Simulation summary

compound; space group; theory; lowest optical phonon at the zone centre (negative if imaginary) [cm⁻¹]
tetragonal AuCd4; I4/m; SevenNet-l3i5 (machine-learned potential); 53.32
tetragonal Sc2CoGa; P4/mmm; DFT-PBEsol; 131.2